{"formula": "amorphous SiO2 with 4.1 OH per 100 Å² of surface", "case": "reaction O-[C4H12NSi]* + MoOF4 → O-MoOF3* + [C4H12NSi]F at a full inhibitor layer of bis(dimethylamino)dimethylsilane (bound by SiMe2(NMe2)2 + H* → SiC4H12N* + C2H7N; 2.1 per nm²), less one molecule per cell,, simulation cell cross-section 1.45 nm²", "xc": "r²SCAN+rVV10", "remark": "an unconfirmed saddle; one patch of a glass that a learned potential made; the reference layer relaxed to a lower form; the slab has a lower form", "net Bader charge of the reacting O atom at the TS [e]": -1.48, "net Bader charge of the reacting Si atom at the TS [e]": 3.05, "net Bader charge of the reacting Mo atom at the TS [e]": 3.01, "net Bader charge of the reacting F atom at the TS [e]": -0.80}
{"formula": "amorphous Al2O3 with 7.2 OH per 100 Å² of surface", "case": "reaction O-H* + MoOF4 → O-MoOF3* + HF at a full inhibitor layer of (dimethylamino)trimethylsilane (bound by SiMe3(NMe2) + H* → SiC3H9* + C2H7N; 2.7 per nm²), less one molecule per cell,, simulation cell cross-section 1.11 nm²", "xc": "r²SCAN+rVV10", "remark": "one patch of a glass that a learned potential made; the slab has a lower form", "net Bader charge of the reacting O atom at the TS [e]": -1.28, "net Bader charge of the reacting H atom at the TS [e]": 0.66, "net Bader charge of the reacting Mo atom at the TS [e]": 2.99, "net Bader charge of the reacting F atom at the TS [e]": -0.74}
{"formula": "amorphous HfO2 with 6.7 OH per nm²", "case": "reaction [C5H7O2]* + Hf(MeCp)2Me(OMe) → Me* + [C5H7O2]Hf(MeCp)2(OMe)* (Hf(MeCp)2Me(OMe) = methoxo(methyl)bis(methylcyclopentadienyl)hafnium) at a full inhibitor layer of acetylacetone (enol) (bound by Hacac + OH* → C5H7O2* + H2O; 3.3 per nm²), less one molecule per cell,, 1.19 nm² cell", "xc": "r²SCAN+rVV10", "remark": "one patch of a glass that a learned potential made", "net Bader charge of the reacting O atom at the TS [e]": -1.28, "net Bader charge of the reacting C atom at the TS [e]": -0.56}